crystal & symmetry & case & functional & isotropic HFCC for ¹³C [MHz] & ¹³C anisotropic hyperfine parameter b (A∥ = a + 2b) [MHz] & integrated spin magnetization in the atom's Voronoi volume [electrons] \\
\hline
4H-carborundum & - & complex formed by Si-site vanadium and the C self-interstitial, 4H polytype, charge +2, spin 1/2, on the quasi-cubic site of Si, about Cs symmetry, nucleus: C with 1 C at 1.44 Å and 3 Si at 1.90 to 1.99 Å, 2.92 Å from the atom with the most spin & PBEsol on HSE06 geometries & -2.89 & 4.44 & 0.044 \\
C & Fd-3m & Li on C's site, charge 0, spin 3/2, about C3v symmetry, nucleus: C with 4 C at 1.53 to 1.55 Å, 2.33 Å from the atom with the most spin, mean of 3 alike & PBEsol on HSE06 geometries & 9.55 & 1.98 & 0.044 \\